DFT results

* MgNiF5 [C2/c], neutral magnesium self-interstitial, 28-atom cell: r2SCAN+rVV10 (remark: not the ground state) total magnetic moment per cell 8 Bohr magnetons, maximum local spin moment 1.966 Bohr magnetons